Sc/W co-substituted Pca2₁ Hf0.5Zr0.5O2 (Sc on 6.25% of cation sites, W on 3.12% of cation sites), stress-free, one quasi-random Zr15Hf14Sc2WO64 cell
functional: HSE06
remark: not checked against measurements
bulk modulus (Voigt–Reuss–Hill average): 199 GPa
arithmetic mean of the Voigt and Reuss shear moduli: 109 GPa